According to r2SCAN, In at the coincidence interface of Cu(001) with TiN(001) (substituting on the most open Cu site, one solute atom per 0.83 nm², matched at 13:9 surface cells, rotated by 33.7°, TiN strained by 1.5% and 1.5%) (remark: not checked against measurements; an idealized interface, with no sites tried inside the TiN) has an energy change on moving the solute from a substitutional site in bulk Cu to the segregation site of -0.84 eV.

At the r2SCAN level, Na at the fcc Cu Σ5 (310)[001] symmetric tilt GB (Cu substitutional site, 2.1 Å off the boundary plane, 1 solute/0.81 nm²) (remark: this method missed its lab check) shows an energy change on moving the solute from a substitutional site in bulk Cu to the segregation site of -0.32 eV.

According to r2SCAN, interfacial Br in the Cu(111)/bcc-Ta(110) coincidence-lattice supercell (in place of the most compressed Cu, solute density 1 per 0.78 nm², commensurate at 14:10 surface cells, rotated through 10.2°, Ta lattice strained by 3.1% and -2.7%) (remark: not checked against measurements; an idealized interface, with no sites tried inside the Ta) has an energy change on moving the solute from a substitutional site in bulk Cu to the segregation site of 0.05 eV.

At the PBEsol level, Cl segregated to the coincidence interface between Cu(111) and N-terminated wurtzite AlN(0001̄) (one solute atom per 0.72 nm², with AlN strained -2.2% and -2.2% to fit a 13:9 surface-cell match at 13.9° rotation) (remark: not checked against measurements; an idealized interface, with no sites tried inside the AlN; the cell's two interfaces act on each other across the thin layer; it's nearly two separate defects in one place; may depend strongly on the coverage) shows a solute segregation energy to the lowest-energy site from a substitutional site in bulk Cu (negative if bound) of -1.59 eV.

According to r2SCAN, Pd at the Cu/rock-salt TaN coincidence interface (Cu(111) ∥ TaN(111), Ta-terminated) (substitutional on Cu (3.1 Å from the interface plane, one solute per 0.72 nm²), 13:9 commensurate cells, misorientation 13.9°, TaN strains -2.3% and -2.3%) (remark: not checked against measurements; an idealized interface, with no sites tried inside the TaN; the partner has distorted) has an energy change on moving the solute from a substitutional site in bulk Cu to the segregation site of -0.06 eV.

At the r2SCAN level, Al at the Cu/α-Al₂O₃ coincidence phase boundary, (111) plane of Cu against the O-terminated (0001) plane of α-Al₂O₃ (one solute atom per 0.72 nm², with Al₂O₃ strained -4.2% and -4.2% to fit a 13:4 surface-cell match at 13.9° rotation) (remark: not checked against measurements; an idealized interface, with no sites tried inside the Al2O3; a lower, rearranged form isn't counted; it has slipped into the other material's first layer; the host has moments that may be an artifact) shows a solute segregation energy to the lowest-energy site from a substitutional site in bulk Cu (negative if bound) of -5.19 eV.

According to r2SCAN, Fe at the Cu(111)/Ru(0001) coincidence interface (in place of the most compressed Cu, solute density 1 per 0.72 nm², commensurate at 13:12 surface cells, rotated through 16.1°, Ru lattice strained by -2.7% and -2.7%) (remark: not checked against measurements; an idealized interface, with no sites tried inside the Ru) has an energy change on moving the solute from a substitutional site in bulk Cu to the segregation site of -0.05 eV.